Simulation summary

With DFT-HSE06, we obtain for Co replacing La in hexagonal lanthanum sesquioxide (P-3m1) (charge +2, spin 3, about Cs symmetry, nucleus: Co with 4 O at 1.79 to 1.84 Å, part of the defect and with the most spin) (remark: transition-metal guests' couplings missed their lab check; a lower, rearranged state exists; the orbital term is left out, and may be large) a ⁵⁹Co isotropic hyperfine parameter a of -122 MHz and a ⁵⁹Co anisotropic HFCC T (A∥ = a_iso + 2T) of -2.23 MHz.